Simulation summary

According to GGA-PBE, a neutral vacant oxygen site (Va_O) (site 3 of 4) in GeTi2VO8 (Cmm2) (24-atom supercell, elemental reference states) has a formation enthalpy of 3.7 eV.
According to SevenNet-l3i5 (machine-learned potential), a neutral cadmium-on-tellurium antisite (Cd_Te) (next to 3 Cd and 3 Sn) in SnCdTe3 (R3m) (35-atom supercell, elemental reference states) has a formation enthalpy of -0.3 eV.
According to RPBE, a neutral magnesium-on-tin antisite (Mg_Sn) in SnCu2MgTe4 (I-4) (32-atom supercell, elemental reference states) (remark: doubtful: it includes the strain energy of another functional's geometry) has a formation enthalpy of -0.7 eV.
According to SevenNet-l3i5 (machine-learned potential), a neutral Li interstitial in HfNbO4 (P-4m2) (24-atom cell, from the pure elements) has a formation enthalpy of 0.4 eV.
At the MACE-MPA-0 (machine-learned potential) level, a neutral vacant lead site (Va_Pb) in alpha-PbO (P4/nmm) (in the oxygen-rich limit, using a cell of 32 atoms) (remark: doubtful: it includes the strain energy of another functional's geometry) shows a formation enthalpy of 0.2 eV.
According to GGA-PBE, a neutral vacant indium site (Va_In) (2-fold site) in In9Co2K (P6/mmm) (24-atom supercell, elemental reference states) has a formation enthalpy of 1.5 eV.
At the PET-OMAD-S (machine-learned potential) level, a neutral vacant hafnium site (Va_Hf) in TiZrHfN3 (P3m1) (24-atom supercell, elemental reference states) shows a formation enthalpy of 3.3 eV.
According to GGA-PBE, a neutral vacant tellurium site (Va_Te) (next to 1 Cd and 3 Zn) in ordered Cd0.5Zn0.5Te (P3m1) (36-atom supercell, elemental reference states) has a formation enthalpy of 2.6 eV.
At the SevenNet-l3i5 (machine-learned potential) level, a neutral Si vacancy (site 1 of 4) in C3Si2 (R3m) (40-atom cell, Si-rich) shows a formation enthalpy of 4.6 eV.
At the GGA-PBEsol level, neutral interstitial sulfur (S_i) in ordered MoS1.5Se0.5 (P3m1) (24-atom supercell, elemental reference states) (remark: doubtful: it includes the strain energy of another functional's geometry) shows a formation enthalpy of 2.6 eV.
At the GGA-PBEsol level, a neutral vacant hydrogen site (Va_H) in α-NaH2N (Fddd) (32-atom supercell, elemental reference states) shows a formation enthalpy of 2.6 eV.
At the GGA-PBE level, a neutral vacant nickel site (Va_Ni) in NiTiSi2 (P4/mmm) (32-atom supercell, elemental reference states) shows a formation enthalpy of 1.0 eV.
At the GGA-PBE level, a neutral vacant niobium site (Va_Nb) in NbTa2N3 (P-6) (36-atom supercell, elemental reference states) (remark: doubtful: it includes the strain energy of another functional's geometry) shows a formation enthalpy of 3.7 eV.
At the revTPSS level, a neutral indium-on-tellurium antisite (In_Te) (next to 2 Bi and 1 In) in a sheet of In2BiSbTe6 (20-atom supercell, elemental reference states) (remark: doubtful: it includes the strain energy of another functional's geometry) shows a formation enthalpy of 1.5 eV.
According to GGA-PBE, a neutral vacant phosphorus site (Va_P) (site 4 of 5) in AlB4P5 (Cm) (30-atom supercell, elemental reference states) has a formation enthalpy of 5.0 eV.
According to GGA-PBE, a neutral vacant oxygen site (Va_O) (site 8 of 8) in ordered Zr0.25Ti0.75O2 (P1) (24-atom supercell, elemental reference states) has a formation enthalpy of 5.3 eV.
According to r²SCAN, a neutral vacant tin site (Va_Sn) in Sn6CuAu5 (R-3) (24-atom supercell, elemental reference states) has a formation enthalpy of 1.1 eV.
According to GGA-PBE, a neutral vacant sulfur site (Va_S) (next to 2 Sn and 1 Zr) in a sheet of Sn2ZrS6 (27-atom supercell, elemental reference states) (remark: doubtful: it includes the strain energy of another functional's geometry) has a formation enthalpy of 1.4 eV.
According to r²SCAN, a neutral vacant copper site (Va_Cu) (9-fold site) in cuprostibite (Cu2Sb) (in the antimony-rich limit, using a cell of 24 atoms) (remark: doubtful: it includes the strain energy of another functional's geometry) has a formation enthalpy of 0.2 eV.
At the PBE+D3(BJ) level, a neutral vacant selenium site (Va_Se) (site 4 of 4) in MoSSe (P3m1) (36-atom supercell, elemental reference states) shows a formation enthalpy of 2.8 eV.
At the CHGNet 0.3.0 (machine-learned potential) level, a neutral monovacancy (Va_Ge) (site 2 of 2) in R8 Ge (32-atom supercell, elemental reference states) shows a formation enthalpy of 0.2 eV.
At the GGA-PBE level, a neutral vacant rubidium site (Va_Rb) in Rb3As5O9 (P31m) (34-atom supercell, elemental reference states) (remark: doubtful: it includes the strain energy of another functional's geometry) shows a formation enthalpy of 4.0 eV.
According to PET-OMat-S (machine-learned potential), a neutral vacant germanium site (Va_Ge) in ordered TiSi0.5Ge0.5 (Pmmm) (32-atom supercell, elemental reference states) has a formation enthalpy of 2.0 eV.
According to MACE-MPA-0 (machine-learned potential), a neutral vacant silicon site (Va_Si) (next to 3 Co and 1 Ni) in NiCoV2Si2 (R3m) (24-atom supercell, elemental reference states) has a formation enthalpy of 3.6 eV.
According to rVV10, a neutral Se vacancy (site 2 of 3) in TaMoSe3Te (P3m1) (24-atom cell, from the pure elements) has a formation enthalpy of 3.1 eV.
At the revPBE level, neutral interstitial hydrogen (H_i) in MoB4 (Immm) (in the boron-rich limit, using a cell of 40 atoms) (remark: doubtful: it includes the strain energy of another functional's geometry) shows a formation enthalpy of 1.4 eV.
At the GGA-PBEsol level, a neutral carbon-on-sulfur antisite (C_S) in Zr2CS MAX phase (32-atom supercell, elemental reference states) shows a formation enthalpy of 3.9 eV.
According to SevenNet-l3i5 (machine-learned potential), a neutral N vacancy (next to 3 Ga and 3 Sc) in ScGaN2 (Imma) (32-atom cell, from the pure elements) has a formation enthalpy of 2.2 eV.
According to DFT-LDA, a neutral Se interstitial in Hf4Se3Te5 (P3m1) (36-atom cell, from the pure elements) (remark: doubtful: it includes the strain energy of another functional's geometry) has a formation enthalpy of 1.5 eV.
At the SevenNet-0 (machine-learned potential) level, a neutral vacant niobium site (Va_Nb) in δ′-NbN (P6_3/mmc) (in the niobium-rich limit, using a cell of 36 atoms) shows a formation enthalpy of 0.4 eV.
At the GGA-PBE level, a neutral vacant nitrogen site (Va_N) (site 3 of 6) in AlGaB4N6 (P3m1) (48-atom supercell, elemental reference states) shows a formation enthalpy of 4.9 eV.
At the r²SCAN level, a neutral Al vacancy in PtCuAl4 (I422) (24-atom cell, from the pure elements) (remark: doubtful: it includes the strain energy of another functional's geometry) shows a formation enthalpy of 1.4 eV.